Simulation summary

Ta(NH₃)I₃(ads) → Ta(NH₂)I₃(ads) + H(ads) on ε-TaN(101̄1) (N termination) by harmonic transition-state theory on r2SCAN+rVV10//rev-vdW-DF2 (remark: the same calculation in rev-vdW-DF2 missed its lab check on barriers; further bonds break past the saddle) => log10 of the forward rate constant in s⁻¹ (200 °C) 7.3, log10 of the forward rate constant in s⁻¹ (300 °C) 8.2, log10 of the forward rate constant in s⁻¹ (400 °C) 8.8, log10 of the backward rate constant in s⁻¹ (300 °C, per site at unit coverages) -3.1
the reaction Mo(HF)NF4* → MoNF4* + HF* on Mo/N-terminated β-Mo2N(001) by RPBE//rev-vdW-DF2 => activation barrier from the adsorbed reactant 0.03 eV
clean amorphous InGaZnO₄, C atom (bonded to 3 H and Al; one of 2 alike) of intact adsorbed AlMe2(OiPr), coverage 0.86 per nm² by r2SCAN ΔSCF on r2SCAN+rVV10 geometries (remark: its lab check passed, but had no case like this; one small patch, and a learned potential made the glass) => core-level C 1s binding energy (from the vacuum level of the adsorbate-free surface, calibrated to one measured line) 288.79 eV
the aqueous oxidation of the Si-H bond of Si(OSiH3)(SiH3)(OH)-H (a cluster model of silicon with oxygen) by HO2⁻, 3 further explicit waters, etchant at 1 mol/L, multistep oxidation by ωB97M-V/SMD//B3LYP-D4 (remark: this method missed its lab check) => Gibbs energy of the reactant complex relative to the separated reactants (25 °C) -16.3 kJ/mol, Gibbs energy of the first transition state relative to the separated reactants (Si-O forms, 25 °C) 18.4 kJ/mol, Gibbs energy of the intermediate relative to the separated reactants (adduct, 25 °C) -10.0 kJ/mol, Gibbs energy of the product complex relative to the separated reactants (25 °C) -463.0 kJ/mol
gaseous HfMeF2, name: difluoro(methyl)hafnium by ωB97X-D3(BJ) => Hf-C distance 2.212 Å, Hf-F distance (center to ligand) 1.916 Å, C-Hf-F angle 116 degrees, F-Hf-F angle 125 degrees
MoO(OH)(ads) → MoO(ads) + OH(ads) on hexagonal MoSi₂(101̄1) (Si termination) by harmonic transition-state theory on r2SCAN+rVV10//rev-vdW-DF2 (remark: the same calculation in rev-vdW-DF2 missed its lab check on barriers; the barrier may be far too high, as the path may not begin at the reactant's lowest pose) => log10 of the forward rate constant in s⁻¹ (200 °C) 1.9, log10 of the forward rate constant in s⁻¹ (300 °C) 3.9, log10 of the forward rate constant in s⁻¹ (400 °C) 5.3, log10 of the backward rate constant in s⁻¹ (300 °C, per site at unit coverages) 5.8
H-transfer step from adsorbed CH₃C(CH₂)NH₂ to the Cu(111) surface, CH₃C(CH₂)NH₂* → CH₃C(CH₂)NH* + H* by r2SCAN+rVV10//rev-vdW-DF2 (remark: the same calculation in rev-vdW-DF2 missed its lab check) => activation barrier from the adsorbed reactant 1.22 eV, energy of the transition state relative to the gas-phase reactant 0.15 eV
α-cristobalite SiO2(101) with 4.9 single silanols per nm², N atom (in C9H16HfN2; bonded to 2 C and Hf; accepting an H bond from O) of the adsorbed product of the step O-Hf(C5H5)(NMe2)2* + H → O-Hf(C5H5)(NMe2)(NMeCH2)* + H2 (earlier: HfCp(NMe2)3 binds at O-H and loses NMe2 as HNMe2), coverage 0.61 per nm² by r2SCAN ΔSCF on r2SCAN+rVV10 geometries (remark: not checked against measurements; the product may have lower forms) => core-level N 1s binding-energy shift (relative to N bonded to 2 C and Hf in gaseous HfCp(NMe2)3) 0.53 eV, initial-state part of the N 1s shift (relative to N bonded to 2 C and Hf in gaseous HfCp(NMe2)3) 1.03 eV, final-state (screening) part of the N 1s shift (relative to N bonded to 2 C and Hf in gaseous HfCp(NMe2)3) -0.50 eV
substrate-free Hf₀.₅Zr₀.₅O₂ film with a thickness of 8 cation layers, cut parallel to the (011) plane of the polar Pca21 crystal, polar axis c, Hf and Zr in alternate planes, with 1 × (O replaced by 2 F) on each face per 37 Å² cell, faces named by its polarization as cut by r2SCAN+rVV10 (remark: not checked against measurements; the film left that phase as it relaxed, and what it became depends on the search) => change from the bulk in the spacing between cation layers 7 and 8 (counted from the polarization's positive face) -16.2 %
missing O atom with H added, near the boundary of amorphous HfO₂ on amorphous In₂O₃, 0.0 Å into the amorphous HfO2 from interface 1 by TASK (remark: one site in one model; shallow levels aren't counted; the passivant doesn't stay bonded at the defect; includes a wider rearrangement of the stack; its depth differs with its charge) => stable charge with the Fermi level at the VBM of amorphous In2O3 3 e, stable charge with the Fermi level at the CBM of amorphous In2O3 1 e
LaBr₂⁻ formation through loss of neutral NH₂ in DEA to gaseous LaBr₂(NH₂) by r2SCAN-D4//ωB97X-D3(BJ) (remark: not checked against measurements) => thermochemical threshold energy at 0 K 2.74 eV
amorphous In-Ga-Zn-O (In:Ga:Zn = 1:1:2), Ga atom (bonded to 4 O; 2.59 Å from the defect) at an O vacancy (charge 0; the missing O was bonded to 2 In and 1 Ga; nearest metals In at 2.0 Å, In at 2.4 Å, Ga at 2.6 Å, Zn at 3.1 Å and In at 3.8 Å) by r2SCAN meta-GGA (remark: such values missed their lab check; a learned potential made the glass) => quadrupole coupling C_Q of ⁷¹Ga 27.9 MHz, field-gradient asymmetry η 0.83
zinc-blende CdTe (F-43m), vanadium (V, which isn't a vacancy) on Cd's site by HSE06 hybrid DFT (remark: this method missed its lab check on levels) => zero phonon line (electron capture at charge +1) 0.95 eV, relaxation energy (electron capture at charge +1) 0.29 eV, mean phonon energy (electron capture at charge +1) 15 meV, lower bound on the Huang Rhys factor (electron capture at charge +1) 19.0, classical barrier to nonradiative capture (electron capture at charge +1) 0.37 eV, emission peak if radiative (electron capture at charge +1) 0.66 eV
Rh adatom on the Si-terminated RhSi(001) surface (MnP structure), ideal cut, lowest-energy termination by r2SCAN meta-GGA (remark: not checked against measurements; its lowest form is Si vacancy plus Si adatom plus Rh adatom; may depend on the cell's size; may not be converged with the cell's size; this ideal face wouldn't be stable in equilibrium) => Vineyard attempt frequency (along [010]) 22 THz, magnitude of the saddle's imaginary frequency (along [010]) 2.6 THz
splitting of Ir(acac)2 adsorbed on Ir(111) into surface-bound Ir(CH₃C(O)CC(CH₃)O)(acac) and one H adatom, acac: acetylacetonate by harmonic transition-state theory on r2SCAN+rVV10//rev-vdW-DF2 (remark: the same calculation in rev-vdW-DF2 missed its lab check on barriers) => log10 of the forward rate constant in s⁻¹ (200 °C) 8.3, log10 of the forward rate constant in s⁻¹ (300 °C) 8.9, log10 of the forward rate constant in s⁻¹ (400 °C) 9.4, log10 of the backward rate constant in s⁻¹ (300 °C, per site at unit coverages) 0.8
near-interfacial (V_O + N) defect in the a-Al₂O₃/bixbyite In₂O₃(001) heterostructure, 1.2 Å into the amorphous Al2O3 from interface 1 by HSE06 hybrid DFT (remark: one site in one model) => net spin moment (charge state +3) 2 μB, length of the N atom's shortest bond, to O (charge state +3) 1.25 Å, intrinsic atomic orbital (IAO) charge of the N atom (charge state +3) -0.01 e, largest Hirshfeld spin of one atom, on N (charge state +3) 1.23 μB
gas-phase reaction SnMe2(OH)2 → SnMe(OH)2 + Me by a collision-limit estimate on ωB97M(2)//PBE0-D3(BJ) (remark: not checked against measurements) => log10 of an upper bound on the high-pressure rate constant in s⁻¹ (200 °C) -13.7, log10 of an upper bound on the high-pressure rate constant in s⁻¹ (300 °C) -8.1, log10 of an upper bound on the high-pressure rate constant in s⁻¹ (400 °C) -4.2
the reaction Ru(CH2CHCHCH2)(PhEt)* + O* → Ru(CH2CHCHCH2)* + cyclo[C(CH2CH3)CH(O)CHCHCHCH]* on Ru(10-15), PhEt: ethylbenzene by rev-vdW-DF2 (remark: this method puts whole depositions too far uphill) => reaction energy (each species adsorbed separately) -0.15 eV
free pair of neutral selenium and tungsten atoms, lowest electronic state found, spin-unrestricted by scalar-relativistic Hartree-Fock (remark: unlike r2SCAN's) => net number of unpaired spins (1.8 Å apart) 4, net number of unpaired spins (2 Å apart) 4
SiH₂BrI → SiHBrI + H (gas phase) by PBE0-D3(BJ)//ωB97X-D3(BJ) (remark: not checked against measurements) => bond dissociation energy at 0 K 3.53 eV
TaH₂ (Fm3̄m), r2SCAN structure by DFT (PBEsol) => mean Fermi velocity 6.10 ×10⁵ m/s
gaseous AlH2(nPr), name: dihydrido(propyl)aluminium by CCSD(T)//ωB97X-D3(BJ) (remark: not checked against measurements) => adiabatic electron affinity 0.27 eV, anion vertical detachment energy 0.90 eV
layered hexagonal (held flat) Al0.83Sc0.17N with compensating vacancies on 4.17% of the cation sites and compensating vacancies on 4.17% of the N sites, stress-free, one quasi-random Al38Sc8N46 cell by HSE06 on r2SCAN+rVV10 geometries (remark: not checked against measurements) => highest filled level relative to the wurtzite phase's (aligned at the anions) -0.11 eV, lowest empty level relative to the wurtzite phase's (aligned at the anions) 0.22 eV
free pair of neutral palladium and tellurium atoms, lowest electronic state found, relative to the separate atoms by scalar-relativistic PBE0 (remark: not checked against measurements) => interaction energy (0.8 Å apart) 662.2 eV, interaction energy (0.9 Å apart) 416.7 eV, interaction energy (1 Å apart) 268.4 eV, interaction energy (1.1 Å apart) 173.1 eV, interaction energy (1.2 Å apart) 110.4 eV, interaction energy (1.3 Å apart) 70.08 eV